Computed values

The point defect Cu_i in m-HfO2 (charge +2, spin 1/2, about Ci symmetry, nucleus: Cu with 4 O at 1.90 to 1.91 Å and 2 Hf at 2.55 Å, part of the defect and with the most spin) was studied in hybrid DFT (HSE06), where its net spin within the atom's Voronoi cell equals 0.639 electrons, its spin-up minus spin-down p occupation in the atom's PAW sphere equals -0.006 electrons and its integrated d spin density inside the atomic PAW sphere equals 0.660 electrons. Within transition-state theory on r²SCAN+rVV10, the etch step (*Ge)(*GeH)(*Si)SiH + HF(g) + H2O(g) → (*Ge)(*GeH)(*Si)SiF + H2(g) + H2O(g) (HF replacing H, with H2O as the proton's relay) on Si0.5Ge0.5(100)-(2×1) with its dimer atoms each bearing one H (starting geometry around one Si atom: bonds of 1.49 Å (Si-H), 2.36 Å (Si-Si), 2.40 and 2.45 Å (Si-Ge), in a cell of 1.22 nm²) (remark: this method missed its lab check on barriers; one random arrangement of the alloy) is found to have a log10 k (k in s⁻¹) at 25 °C, starting from the adsorbed state of -3.7, a log10 k (k in s⁻¹) at 250 °C, starting from the adsorbed state of 2.9 and a log10 k (k in s⁻¹) at 600 °C, starting from the adsorbed state of 6.4. Within optB88-vdW//rev-vdW-DF2, CHNC(CH3)NC* dissociation into CH3CNCH* and CN* on Ir(111) (remark: the same calculation in rev-vdW-DF2 missed its lab check) is found to have an activation barrier relative to the adsorbed reactant of 1.59 eV. An O atom (neighbours Ga at 1.87 Å (which has 4 O), Zn at 2.02 Å (3 O), In at 2.06 Å (4 O); 2.64 Å from the defect) at an O vacancy holding one H (charge +1; as H on metal; the missing O was bonded to 2 Ga and 1 Zn; nearest metals Ga at 1.7 Å, Zn at 1.8 Å, Ga at 2.8 Å, Zn at 3.4 Å and Ga at 3.7 Å) in low-density a-InGaZnO4 (ρ = 5.24 g/cm³) was studied in r²SCAN ΔSCF (remark: not checked against measurements; a learned potential made the glass; the structure isn't a minimum in HSE06; includes a lasting rearrangement of the glass; without the cell's charged background, about 0.2 eV higher per unit of positive charge), where its core-electron binding energy shift ΔCEBE of O 1s from the O mean in the defect-free film equals 1.01 eV.